Calculated properties

- 4H-Ge(0001) slab [P6_3/mmc], H-terminated 6.6 Å slab: PBEsol calculated smallest direct gap 0.695 eV